Computed values

| compound | case | theory | remark | molecular ΔE_ads (negative for binding) [eV] |
|---|---|---|---|---|
| amorphous SiO₂ with 4.1 OH per 100 Å² of surface | MoCl5 adsorbed on a full inhibitor layer of pivalic acid (bound by tBuCOOH + OH* → C5H9O2* + H2O; 2.8 per nm²), supercell area of 1.45 nm² | r2SCAN+rVV10 | not checked against measurements; one patch of a glass that a learned potential made; the slab has a lower form | -0.93 |
| amorphous HfO2 with 6.7 OH per nm² | dichlorobis(cyclopentadienyl)hafnium adsorbed on a full inhibitor layer of acetylacetone (enol) (bound by Hacac + OH* → C5H7O2* + H2O; 3.3 per nm²), less one molecule per cell,, 1.19 nm² cell | HSE06-D3(BJ)//r2SCAN+rVV10 | not checked against measurements; one patch of a glass that a learned potential made | -0.76 |
| bare TiN(100) surface | bis(cyclopentadienyl)ruthenium adsorbed on a full inhibitor layer of butanal (bound by butanal → C4H7O* + ½ H2; 5.6 per nm²), less one molecule per cell,, supercell area of 1.78 nm² | optB88-vdW//r2SCAN+rVV10 | not checked against measurements | -0.76 |
| bare Mo(110) | MoO2Cl2 adsorbed on a full inhibitor layer of 2,2,6,6-tetramethyl-3,5-heptanedione (enol) (bound by Hthd → C11H19O2* + ½ H2; 1.3 per nm²), less one molecule per cell,, 1.54 nm² cell | r2SCAN+rVV10 | not checked against measurements | -4.96 |
| amorphous Al₂O₃ with 7.2 OH per 100 Å² of surface | Ge2H6 adsorbed, supercell area of 1.11 nm² | ωB97M-V//r2SCAN+rVV10 | not checked against measurements; includes a surface proton's move; one patch of a glass that a learned potential made; the slab has a lower form | -0.71 |
| bare tungsten(110) | HfCl4 adsorbed on a full inhibitor layer of trichloro(propyl)silane (bound by Si(nPr)Cl3 → SiC3H7* + 3 Cl*; 1.3 per nm²), supercell area of 1.48 nm² | rev-vdW-DF2//r2SCAN+rVV10 | not checked against measurements | -0.86 |
| bare Ru(0001) | (3-aminopropyl)triethoxysilane adsorbed, 1.01 nm² cell | r2SCAN+rVV10 | crowded by its periodic images | -2.63 |
| amorphous Ta₂O₅ with 4.7 OH per 100 Å² of surface | MoCl5 adsorbed on a full inhibitor layer of butylphosphonic acid (bound by BuPO3H2 + OH* → PC4H10O3* + H2O; 4.7 per nm²), less one molecule per cell,, supercell area of 1.27 nm² | HSE06-D3(BJ)//r2SCAN+rVV10 | not checked against measurements; includes a rearrangement of the surface; one patch of a glass that a learned potential made; the reference layer relaxed to a lower form; the slab has a lower form | -1.31 |